Computed values

crystal, space group, case, functional, remark, result
MnFe2Pd4Ni5, P4/mmm, "Pt substituting for Ni (next to 4 Mn and 8 Ni), 10% Pt", PBEsol, -, unit cell dimension a 3.699 Å; unit-cell edge length c 10.94 Å; average nearest-neighbor distance at the 12-coordinate dopant site 2.579 Å; relative change in volume per atom 1.733 %
Sc4Pd2AuIn, #166, "(11-20) surface plane, t_film = 11.8 Å", WC, -, DOS near EF (about ±0.2 eV) 0.778 states/eV per atom
Hf2Rh2Au, #127, -, PBEsol, -, enthalpy of formation -0.72 eV atom⁻¹
RuIr3, #221, "neutral antisite iridium on the ruthenium sublattice, Ru-rich limit, 32-atom supercell", r2SCAN, doubtful, formation energy 0.25 eV